* bare NiSi(010), in the setting Pnma, whose b is the shortest axis, surface Ni atom (bonded to 4 Si, and to Cl of the adsorbate; 0.1 Å above the adsorbate-free surface's top heavy atom) beside reacted BCl3 (split into BCl2 (on Ni and Si) and Cl (on Si)), coverage 0.89 per nm²: r2SCAN ΔSCF on r2SCAN+rVV10 geometries (remark: its lab check passed, but had no case like this; the thin slab distorts; the surface is metastable, as it has a lower form; its calibration, in a metal, may not carry over; other products may be lower) Ni 2p3/2 core-electron binding energy (CEBE) from E_F on a scale anchored to one measured line 852.76 eV
* NiAl(110) (clean surface), surface Ni atom (bonded to 6 Al and 3 Ni, and to Ti of the adsorbate; 0.2 Å below the adsorbate-free surface's top heavy atom) beside intact adsorbed TiF4, coverage 1.08 × 10¹⁴ cm⁻²: PBEsol ΔSCF on r2SCAN+rVV10 geometries (remark: its lab check passed, but had no case like this) Ni 2p3/2 core-electron binding energy (CEBE) from E_F on a scale anchored to one measured line 853.41 eV, Ni 2p3/2 CLS relative to the substrate component 0.54 eV